At the r2SCAN meta-GGA level, rhombohedral Lu$_3$Te$_2$SeH$_3$ [R32] shows a bulk elastic modulus of 81 GPa.

According to DFT (PBEsol), tetragonal Y$_3$AgCu$_2$ intermetallic [P4/mmm] has a bulk elastic modulus of 76 GPa.

According to HSE06 hybrid DFT, orthorhombic Ca$_3$PClIBr [Pmmm] has a bulk elastic modulus of 37 GPa.

At the DFT (PBEsol) level, CaMg8Rh4 [I4/mmm] shows a bulk elastic modulus of 78 GPa.

At the PET-MAD-S 1.6 (machine-learned potential) level, tetragonal La$_8$As$_4$Sb$_3$P [I4/mmm] shows a bulk elastic modulus of 56 GPa.

At the DFT (PBEsol) level, tetragonal ZrZnGa$_2$ intermetallic [P4/mmm] shows a bulk elastic modulus of 116 GPa.

At the r2SCAN meta-GGA level, KRbU2O6 [Fm-3m] shows a bulk elastic modulus of 145 GPa.

According to DFT (PBEsol), L12 Pt$_3$Pb has a bulk elastic modulus of 204 GPa.